- wurtzite GaN, V_Ga-Fe_Ga complex, charge -3, spin 5/2, about C1 symmetry, nucleus: Ga with 4 N at 1.86 to 1.98 Å, 3.13 Å from the atom with the most spin: HSE06 CQ(⁶⁹Ga) -26.2 MHz, η 0.27, net spin within the atom's Voronoi cell 0.021 electrons, spin-up minus spin-down s occupation in the atom's PAW sphere 0.005 electrons, PAW-sphere p spin population of the atom 0.009 electrons, Nd↑ − Nd↓ in the atom's PAW sphere 0.008 electrons